Computed values

According to r2SCAN, an O atom (bonded to 1 In, 1 Ga and 1 Zn; 3.19 Å from the defect) at interstitial H (charge -1; as H on metal; nearest metals Zn at 1.7 Å, Zn at 1.7 Å, Zn at 2.6 Å, Zn at 2.8 Å and Zn at 3.3 Å) in InGaZnO4 in the amorphous state (remark: not checked against measurements; a learned potential made the glass; usually not the lowest form at this charge; includes a lasting rearrangement of the glass; without the cell's charged background, about 0.2 eV higher per unit of positive charge; with the core hole its sign may differ) has an O 1s BE shift (initial state only) vs. mean O BE of the defect-free film of -0.40 eV and a defect-induced initial-state shift in the O 1s binding energy of the same atom of 0.03 eV.